DFT results

MoPt2-type VNi$_{2}$ was studied in TPSS, where its density of states within about 0.2 eV of the Fermi level equals 0.842 states/eV per atom and its mean Fermi velocity equals 3.546 10⁵ m/s. rock salt lanthanum monoantimonide in Fm$\bar{3}$m (+1.5% biaxial strain in the (001) plane) was studied in revPBE+D3(BJ)-ATM (remark: doubtful), where its density of states within about 0.2 eV of the Fermi level equals 0.136 states/eV per atom. Within PBE, Ni$_{3}$Os in I4/mmm is found to have a density of states within about 0.2 eV of the Fermi level of 1.374 states/eV per atom and a mean Fermi velocity of 2.188 10⁵ m/s. Within PBEsol, ZrNb$_{3}$N$_{4}$ in R$\bar{3}$m (at 6 GPa) (remark: doubtful) is found to have a density of states within about 0.2 eV of the Fermi level of 0.445 states/eV per atom. LaHg in Pm$\bar{3}$m (on the lattice of LaZn) was studied in PBEsol+D3(BJ), where its density of states within about 0.2 eV of the Fermi level equals 1.077 states/eV per atom and its mean Fermi velocity equals 4.870 10⁵ m/s. Within LDA, Mn$_{2}$GaAl$_{2}$Si in P4mm is found to have a density of states within about 0.2 eV of the Fermi level of 0.339 states/eV per atom, a spin polarisation near the Fermi level of 0.34 % and a largest spin moment on one atom of 1.836 μB. Cd$_{5}$Ga$_{3}$ in Pmmm was studied in PBEsol (remark: doubtful), where its density of states within about 0.2 eV of the Fermi level equals 0.344 states/eV per atom. Within revPBE+D3(BJ), SnGeO$_{2}$S$_{2}$ in Cmmm (at 12 GPa) (remark: doubtful) is found to have a density of states within about 0.2 eV of the Fermi level of 0.085 states/eV per atom. Ag$_{2}$In in P6$_{3}$/mmc (at 2.5 GPa) was studied in rSCAN, where its density of states within about 0.2 eV of the Fermi level equals 0.229 states/eV per atom. Within PBEsol, Ta$_{2}$VC$_{3}$ in I4/mmm is found to have a density of states within about 0.2 eV of the Fermi level of 0.397 states/eV per atom. As2P5I3 in Cm (at 4 GPa) was studied in PBE+D3(BJ) (remark: doubtful), where its density of states within about 0.2 eV of the Fermi level equals 0.327 states/eV per atom. Within WC, Pt$_{2}$Al$_{3}$ in P$\bar{3}$m1 (at 15 GPa) is found to have a density of states within about 0.2 eV of the Fermi level of 0.164 states/eV per atom. Within PBE, Co$_{3}$NiHf$_{4}$ in Im$\bar{3}$m is found to have a density of states within about 0.2 eV of the Fermi level of 0.850 states/eV per atom, a spin polarisation near the Fermi level of 1.25 % and a largest spin moment on one atom of 0.945 μB. rock-salt InN in Fm-3m was studied in rev-vdW-DF2 (remark: doubtful), where its density of states within about 0.2 eV of the Fermi level equals 0.014 states/eV per atom. Within SCAN, LiVC$_{2}$O$_{6}$ in R32 is found to have a density of states within about 0.2 eV of the Fermi level of 0.337 states/eV per atom, a spin polarisation near the Fermi level of 100 % and a largest spin moment on one atom of 1.863 μB. In4BAsSb4 in R-3m was studied in SCAN, where its density of states within about 0.2 eV of the Fermi level equals 0.484 states/eV per atom. WPCl in P-6m2 (on the lattice of WPBr) was studied in LDA, where its density of states within about 0.2 eV of the Fermi level equals 0.877 states/eV per atom. TiNbAlC in P$\bar{6}$m2 was studied in PBEsol, where its density of states within about 0.2 eV of the Fermi level equals 0.347 states/eV per atom. Ta$_{2}$TiC$_{3}$ in I4/mmm was studied in PBEsol, where its density of states within about 0.2 eV of the Fermi level equals 0.314 states/eV per atom, its Drude plasma energy (mean over directions) equals 6.725 eV, its Drude plasma energy (in the basal plane) equals 6.759 eV, its Drude plasma energy (along c) equals 6.657 eV, its resistivity times mean free path, ρλ (mean over directions) equals 8.597 10⁻¹⁶ Ω m² and its resistivity times mean free path, ρλ (in the basal plane) equals 8.686 10⁻¹⁶ Ω m². FeCoPtNi in Pmmm (+1.5% shear strain between [010] and [100]) was studied in PBEsol, where its density of states within about 0.2 eV of the Fermi level equals 0.715 states/eV per atom, its mean Fermi velocity equals 3.559 10⁵ m/s, its spin polarisation near the Fermi level equals -44.34 %, its largest spin moment on one atom equals 2.836 μB, its energy relative to the unstrained cell equals 1.573 meV/atom and its shear stress equals 2.759 GPa. Within LDA, tantalum(III) nitride in P$\bar{6}$m2 is found to have a density of states within about 0.2 eV of the Fermi level of 0.038 states/eV per atom, a shear modulus (Hill average) of 266.3 GPa, a Young's modulus (Hill average) of 648.3 GPa, an energy relative to the P-62m structure of 1.92 meV/atom, a Poisson's ratio (Hill average) of 0.217 and a longitudinal speed of sound in a polycrystal of 6.893 km/s. Measurements on TaN (hexagonal) find a Young's modulus of 590 GPa. Within PBE, an isolated sheet of Y$_{3}$Se$_{4}$ is found to have a density of states within about 0.2 eV of the Fermi level of 0.265 states/eV per atom. Within WC, SiTi in I$\bar{4}$m2 is found to have a density of states within about 0.2 eV of the Fermi level of 0.400 states/eV per atom and a mean Fermi velocity of 3.930 10⁵ m/s. Within PBE, hcp zinc metal is found to have a density of states within about 0.2 eV of the Fermi level of 0.203 states/eV per atom and a mean Fermi velocity of 13.53 10⁵ m/s. Within PBE, RuNiGe$_{4}$ in R$\bar{3}$m is found to have a density of states within about 0.2 eV of the Fermi level of 0.473 states/eV per atom. Within SCAN, gold(I) phosphide in P$\bar{3}$m1 is found to have a density of states within about 0.2 eV of the Fermi level of 0.284 states/eV per atom. Within WC, L10 AuCu in P4/mmm (at 4.5 GPa) is found to have a density of states within about 0.2 eV of the Fermi level of 0.304 states/eV per atom and a mean Fermi velocity of 10.78 10⁵ m/s. fcc platinum was studied in PBE, where its density of states within about 0.2 eV of the Fermi level equals 1.880 states/eV per atom, its mean Fermi velocity equals 4.061 10⁵ m/s, its shear modulus (Hill average) equals 62.97 GPa, its Young's modulus (Hill average) equals 174.7 GPa, its elastic constant C11 equals 323.3 GPa and its elastic constant C12 equals 224.7 GPa. Measurements on it find a shear modulus of 60.9 GPa (annealed), a Young's modulus of 166 GPa (fcc), a C11 of 346.7 GPa (fcc, 298 K) and a C12 of 250.7 GPa (cubic, single crystal). Within r2SCAN, full-Heusler LiPd$_{2}$Si is found to have a density of states within about 0.2 eV of the Fermi level of 0.393 states/eV per atom, a mean Fermi velocity of 8.205 10⁵ m/s, a shear modulus (Hill average) of 46.81 GPa, a Young's modulus (Hill average) of 127.4 GPa, an elastic constant C11 of 181.0 GPa and an elastic constant C12 of 137.7 GPa. Within WC, TaOsAgZn in P4mm (at 8 GPa) is found to have a density of states within about 0.2 eV of the Fermi level of 0.521 states/eV per atom and a mean Fermi velocity of 3.892 10⁵ m/s. Within PBEsol, Zn3PAs in Cmme is found to have a density of states within about 0.2 eV of the Fermi level of 0.181 states/eV per atom. Within LDA (VWN), AgSbTe2 in R-3m is found to have a density of states within about 0.2 eV of the Fermi level of 0.281 states/eV per atom and a mean Fermi velocity of 7.204 10⁵ m/s.